| compound | symmetry | system | theory | remark | result |
|---|---|---|---|---|---|
| rock-salt PbS | - | germanium at the sulfur position | r2SCAN+rVV10 with HSE06 band edges | a lower state may be missing; a further charge may be stable; this method missed its lab check | lowest value of q among the stable charge states -2 e |
| In at the coincidence interface of Cu(111) with two sheets of graphene | - | substituting on the most compressed Cu site, one solute atom per 0.66 nm², matched at 12:13 surface cells, rotated by 16.1°, graphene strained by -1.5% and -1.5% | r2SCAN+rVV10 | not checked against measurements; an idealized interface, with no sites tried inside the graphene | segregation energy relative to a substitutional site in bulk Cu (negative = favorable segregation) 0.12 eV |
| O vacancy with added NH near the interface of amorphous HfO₂ on amorphous InGa₃Zn₂O₈ | - | distance from interface 1 into the amorphous HfO₂: 0.2 Å | HSE06 hybrid DFT | one site in one model; the passivant doesn't stay bonded at the defect; this method missed its lab check | A_iso(14N) of the atom with the highest spin population, q = +5 19.7 MHz |
| the reaction (CH3)3CNH2* → CH3C(CH2)(CH3)NH2* + H* on Mo(110) precovered with 10.7 F per nm² | - | 1.12 nm² cell | harmonic transition-state theory on RPBE//rev-vdW-DF2 | the layer rearranges into a higher form than its reference, and a lower one may exist; the layer has a lower arrangement that the search missed; may be too fast, as any rise to the separated fragments isn't counted | log10 of the forward rate coefficient in s⁻¹ at 200 °C -1.8; log10 of the forward rate coefficient in s⁻¹ at 300 °C 0.6; log10 of the forward rate coefficient in s⁻¹ at 400 °C 2.3 |
| clean Ag(111) | - | ordered monolayer of the sulfonic acid C8H18O3S (R-SO3H → RSO3* + ½ H2, R = octyl), 1-molecule cell, 4.63 molecules/nm² | BEEF-vdW on rev-vdW-DF2 geometries | not checked against measurements | SAM formation energy per molecule vs the unfunctionalized surface and gas-phase precursor (negative if exothermic) -0.99 eV; work function Φ of the uncoated substrate 4.65 eV |
| amorphous oxide of In and Zn in the atomic ratio 2:1 | - | O atom (bonded to 4 Zn; 2.40 Å from the defect) at interstitial H (charge +1; as a hydroxyl; nearest metals Zn at 2.4 Å, In at 2.5 Å, Zn at 2.5 Å, In at 2.9 Å and Zn at 3.1 Å) | r2SCAN meta-GGA | not checked against measurements; a learned potential made the glass; without the cell's charged background, about 0.2 eV higher per unit of positive charge; with the core hole its sign may differ | ΔEB(O 1s, initial state) with respect to the pristine-film O average -0.05 eV; initial-state contribution to the O 1s binding energy shift, referenced to the same atom with no defect present 0.06 eV |
| SiF₃I* dissociation to SiF₂I* + F* on the CoSi₂(110) surface exposing both Co and Si | - | - | optB88-vdW//rev-vdW-DF2 | not checked against measurements | reaction energy at infinite separation of the adsorbed species -0.79 eV |
| MoSi₂ | I4/mmm | beryllium at the molybdenum position | optB86b-vdW on r2SCAN geometries | not checked against measurements; may not be converged with the cell's size | defect formation energy of dissolved Be, chemical potentials fixed by bulk Be and bulk Mo 3.79 eV |
| aqueous-phase oxidation of the Ge-Ge bond of GeH₂(OH)-GeH₃ (Ge cluster model) by PAA + HF | - | 1 mol dm⁻³ preassociated etchant, 3 further water molecules treated explicitly, oxidation in more than one elementary step | LC-ωPBE-D3(BJ)/SMD//B3LYP-D4 | this method missed its lab check; the change with temperature is unreliable; ωB97M-V's barriers for Ge and SiGe are far above those from measured etch rates | log10 of the per-bond transition state theory rate in s⁻¹ at 80 °C with 1 M preformed etchant complex -8.5 |
| cubic BN (F-43m) doped with Si on 1.56% of the B sites (1.3×10²¹ cm⁻³) | - | periodic charge-neutral doping, pristine r2SCAN lattice constants, SOC not included | HSE06 on r2SCAN geometries | not checked against measurements | n/ND 1; computed band gap of the pristine host 5.786 eV |
| amorphous SiO₂ with a surface OH density of 4.1 nm⁻² | - | F atom (bonded to Ta; F-Ta 1.87 Å; one of 4 alike) of intact adsorbed TaF5, at a coverage of 0.69/nm² | PBEsol ΔSCF on r2SCAN+rVV10 geometries | not checked against measurements; one small patch, and a learned potential made the glass; the surface is metastable, as it has a lower form | F 1s core-level shift vs. the mean of the 5 F atoms bonded to Ta in gas-phase TaF₅ -1.64 eV |
| diamond (C) | - | substitutional cobalt impurity, charge state 0, total spin 1/2, approximate point group C2v | PBEsol on HSE06 geometries | - | integrated spin density summed over all C sites 0.54 electrons; integrated spin density summed over all Co sites 0.46 electrons |
| corundum (Al₂O₃) | - | carbon at the oxygen position adjacent to gallium at the aluminum position, charge +3, C1 symmetry, local vibrational mode: the 2nd highest of 2, an asymmetric O-C-O stretch | RPBE at r2SCAN's lattice | its lab check passed, but had no case like this | wave number within the harmonic approximation 948 cm-1 |
| an α-In2Se3-type monolayer of Ga2SeTe2 (Se-Ga-Te-Ga-Te from the bottom) | - | the polar form is the one with its fourfold metal below, in the reversed form with its fourfold metal above, on the polar form's lattice | HSE06 on r2SCAN+rVV10 geometries | not checked against measurements; the polar form is unstable | computed energy band gap 0.9 eV |
| amorphous oxide of Ga and Zn in the atomic ratio 1:2 | - | Zn atom (neighbours O at 1.90 and 1.93 Å; nearest metal Zn at 2.59 Å; 2.83 Å from the defect) at an O vacancy holding one H (charge 0; as H on metal; the missing O was bonded to 1 Ga and 3 Zn; nearest metals Ga at 2.0 Å, Zn at 2.0 Å, Zn at 2.5 Å, Zn at 2.5 Å and Zn at 2.8 Å) | r2SCAN meta-GGA | not checked against measurements; a learned potential made the glass; the isotropic part lacks core polarization; this form is never the stable one in HSE06 | isotropic HFCC of ⁶⁷Zn 361 MHz; principal ⁶⁷Zn hyperfine coupling constant of smallest magnitude 349 MHz; ⁶⁷Zn hyperfine tensor eigenvalue of second-largest magnitude 354 MHz; ⁶⁷Zn hyperfine principal value (largest in magnitude) 380 MHz |
| the reactant complex of the gas-phase protolysis PtF6 + HBr → PtBrF5 + HF | - | triplet | r2SCAN-D4//ωB97X-D3(BJ) | not checked against measurements; strong spin-orbit coupling is left out | ΔH(298 K) relative to separated reactants -12.4 kJ/mol |
| isolated Al adatom at the B-type step (triangular microfacet) on Re(0001) | - | - | transition-state theory on RPBE with r2SCAN+rVV10's prefactor | the same calculation in r2SCAN+rVV10 missed its lab check on barriers | hop frequency per pathway on the terrace at 25 °C 8.6e+08 s⁻¹; hop frequency per pathway on the terrace at 100 °C 4.7e+09 s⁻¹; hop frequency per pathway on the terrace at 250 °C 3.2e+10 s⁻¹; hop frequency per pathway on the terrace at 400 °C 9.4e+10 s⁻¹ |
| gaseous W(PF3)3 | - | name: tris(trifluorophosphine)tungsten | binary-encounter-Bethe (BEB) theory on G0W0 levels//ωB97X-D3(BJ) | not checked against measurements | total electron impact ionisation cross-section at 10 eV 0.639 Å²; total electron impact ionisation cross-section at 12 eV 1.60 Å²; total electron impact ionisation cross-section at 15 eV 3.09 Å²; total electron impact ionisation cross-section at 20 eV 6.82 Å²; total electron impact ionisation cross-section at 30 eV 14.0 Å²; total electron impact ionisation cross-section at 50 eV 21.1 Å² |
| wet-etch step in which H₃PO₄ in water breaks the Al-P bond of the AlP cluster model AlCl₂(H₂O)-PH₂ | - | pathway with the entering group first bound to the metal, at 1 M etchant with 3 more explicit waters | ωB97M-V/SMD//B3LYP-D4 | this method missed its lab check; the change with temperature is unreliable; the vibrations don't confirm a saddle; the metal has fewer neighbors than in many solids, so may react far more easily than its film; the metal may hold too few waters; ωB97M-V's barriers on metals are below measured ones | Gibbs free energy of activation ΔG‡ at 80 °C for the greatest climb from the reactants or any previously reached minimum 44.6 kJ/mol; log10 of the Eyring rate constant per bond (s⁻¹) at 80 °C and 1 M etchant 6.3; Gibbs free energy of activation ΔG‡ at 160 °C for the greatest climb from the reactants or any previously reached minimum 45.8 kJ/mol; log10 of the Eyring rate constant per bond (s⁻¹) at 160 °C and 1 M etchant 7.4 |
| Cu2O | Pn-3m | Na on Cu's site next to Na on Cu's site, charge 0 | r2SCAN meta-GGA | - | Bader charge of one Cu atom 7.1 Å from the defect center 0.56 e |
| HfSiO₄ | I4₁/amd | tin at the hafnium position, charge +1, spin 1/2, about C1 symmetry, nucleus: Hf with 8 O at 2.05 to 2.28 Å, 2.12 Å from the atom with the most spin | r2SCAN on HSE06 geometries | - | atomic spin population (Voronoi partitioning) -0.011 electrons |
| bare InP(110) surface | - | etch step *PH2 + *PH → *P + PH3(g) (PH3 forming from PH2 and a neighbouring PH; once the site has reacted with 3 HCl), surface unit cell of 1.47 nm² | rev-vdW-DF2//r2SCAN+rVV10 | not checked against measurements; the initial surface may have a lower form; the reference surface relaxed to a lower form | reaction energy including product desorption 1.19 eV; ΔE_rxn (to adsorbed products) 0.17 eV |
| cleavage of the Sc–O bond by aqueous OH⁻ in the ScF₂(H₂O)-OSc(OH)₂(H₂O) cluster model of Sc₂O₃ | - | hydrolysis reaction, 3 additional explicit waters, etchant concentration 1 mol/L | ωB97M-V/C-PCM//B3LYP-D4 | this method missed its lab check; the change with temperature is unreliable; the metal has fewer neighbors than in many solids, so may react far more easily than its film; the metal may hold too few waters; ωB97M-V's barriers on metals are below measured ones; forms with a further bridge, which can be much lower, were left out | log10 of the Eyring rate constant per bond (s⁻¹) at 80 °C and 1 M etchant 6.4 |
| glassy TiO₂ | - | one triplet O2 molecule | PBE0-D3(BJ) on r2SCAN+rVV10 geometries | not checked against measurements; a learned potential made the glass; the search can miss sites where the gas takes an electron or reacts; in some cells what the saddle joins is unconfirmed, or the gas is partly an ion, which semilocal DFT favours, or some of the gas's spin passes to the glass, or the barrier is only a lower bound for its path, or a lower path may be missing, or the top is approximate, as no saddle converged | 5-cell median of the bottleneck energy on the easiest permeation path through the glass, relative to the permeant in vacuum 3.91 eV; median of ETS − E_min for diffusion over 5 cells (TS: highest point of the easiest path through the glass, min: lowest-energy site) 2.82 eV |